Computed values

- MoSe₂(1L)/Ga₂Se₃(1L) stack (polar Ga₂Se₃, α-In₂Se₃ prototype), 30°-twisted 2×2-on-√3×√3 heterostructure, misfit strain in the polar layer, its octahedral side in contact, its dipole directed away from MoSe₂: rev-vdW-DF2 (remark: not checked against measurements; sensitive to the choice of valence shells) interlayer adhesion energy 16.68 meV Å⁻², interlayer separation measured between the facing planes of atoms 3.390 Å
- a 4-layer stack of GaSe in AbbA BccB CbbC BaaB stacking, sites lettered from the bottom, anions in capitals: optB86b-vdW (remark: not checked against measurements; sensitive to the choice of valence shells) interlayer binding energy per unit area per interface 18.68 meV Å⁻²
- 1L InTe (GaSe type) on polar 1L Ga₂Se₃ (α-In₂Se₃ type), √3×√3 on 2×2 cells, rotated by 30°, the polar layer strained to fit, the polar layer's dipole away from GaSe-type InTe, which lies on its sixfold side: rev-vdW-DF2 (remark: not checked against measurements; sensitive to the choice of valence shells) interlayer adhesion energy 13.55 meV Å⁻², interlayer separation measured between the facing planes of atoms 3.500 Å
- a bilayer of SnSSe (S-Sn-Se from the bottom) on ZrSe2 sliding from AbC AbC to AbC BcA stacking, sites lettered from the bottom, anions in capitals, strained to a common lattice: r2SCAN+rVV10 (remark: not checked against measurements) E_bind in the AbC AbC stacking 16.97 meV Å⁻², interlayer slip barrier from AbC AbC stacking 26.60 meV per unit cell, interlayer sliding barrier per area (AbC AbC start) 2.170 meV Å⁻², sliding energy barrier from AbC BcA stacking 8.21 meV per unit cell, peak shear stress τ_max, sliding from the AbC AbC stacking 440 MPa
- a bilayer of BiTeBr (Te-Bi-Br from the bottom) sliding from AbC AbC to AbC BcA stacking, sites lettered from the bottom, anions in capitals: optB86b-vdW (remark: not checked against measurements; sensitive to the choice of valence shells) E_bind in the AbC AbC stacking 17.19 meV Å⁻², interlayer slip barrier from AbC AbC stacking 24.94 meV per unit cell, interlayer sliding barrier per area (AbC AbC start) 1.583 meV Å⁻², sliding energy barrier from AbC BcA stacking 15.61 meV per unit cell, peak shear stress τ_max, sliding from the AbC AbC stacking 313 MPa
- AbbA CaaC AbbA-stacked InSe film 3 layers thick, stacking listed bottom to top, anions in uppercase: optB86b-vdW (remark: not checked against measurements; sensitive to the choice of valence shells) interlayer binding energy per unit area per interface 18.83 meV Å⁻²
- PtSSe/ZrS₂ van der Waals bilayer sliding from AbC AbC to AbC BcA stacking, upper PtSSe layer with S facing ZrS₂, Se facing vacuum and Pt in between, atomic planes listed from the bottom, A/B/C for anions, layers strained to share one in-plane unit cell: r2SCAN+rVV10 (remark: not checked against measurements) E_bind in the AbC AbC stacking 19.03 meV Å⁻², interlayer slip barrier from AbC AbC stacking 31.62 meV per unit cell, interlayer sliding barrier per area (AbC AbC start) 2.757 meV Å⁻², sliding energy barrier from AbC BcA stacking 7.70 meV per unit cell, peak shear stress τ_max, sliding from the AbC AbC stacking 587 MPa
- bilayer of ZrSSe (Se-Zr-S from the bottom) on ZrSSe (S-Zr-Se from the bottom) sliding from AbC AbC to AbC BcA stacking, stacking listed bottom to top, anions in uppercase: optB86b-vdW (remark: not checked against measurements; sensitive to the choice of valence shells) E_bind in the AbC AbC stacking 23.22 meV Å⁻², interlayer slip barrier from AbC AbC stacking 37.33 meV per unit cell, interlayer sliding barrier per area (AbC AbC start) 3.135 meV Å⁻², sliding energy barrier from AbC BcA stacking 2.92 meV per unit cell, peak shear stress τ_max, sliding from the AbC AbC stacking 575 MPa
- a 4-layer stack of MoS2 in AbA BcB CaC BcB stacking, sites lettered from the bottom, anions in capitals: optB86b-vdW (remark: not checked against measurements; this method probably binds layers somewhat too strongly) interlayer binding energy per unit area per interface 25.22 meV Å⁻²
- bilayer of GaSe-type Ga2SSe (Se-Ga-Ga-S from the bottom) on SnS2 sliding from AbC AccA to AbC BaaB stacking, atomic planes listed from the bottom, A/B/C for anions, layers strained to share one in-plane unit cell: r2SCAN+rVV10 (remark: not checked against measurements) interlayer binding energy (in AbC AccA stacking) 15.52 meV/Å², E_barrier for interlayer sliding out of AbC AccA stacking 17.22 meV per unit cell, interlayer sliding barrier per unit area leaving AbC AccA stacking 1.484 meV Å⁻², E_barrier for interlayer sliding out of AbC BaaB stacking 10.60 meV per unit cell
- AbA/BcB/CaC/AcA-stacked 4-layer WS₂, stacking listed bottom to top, anions in uppercase: optB86b-vdW (remark: not checked against measurements; this method probably binds layers somewhat too strongly) interlayer binding energy per unit area per interface 25.16 meV Å⁻²